Within PBEsol, Eu$_{2}$Cu$_{3}$AuGe$_{4}$ in C222 is found to have a mean separation ⟨d⟩ between gold and its 4 closest neighbors of 2.546 Å. AgAu$_{3}$Cd$_{2}$O$_{8}$ in P$\bar{1}$ was studied in HSE06, where its mean separation ⟨d⟩ between gold and its 4 closest neighbors equals 1.990 Å.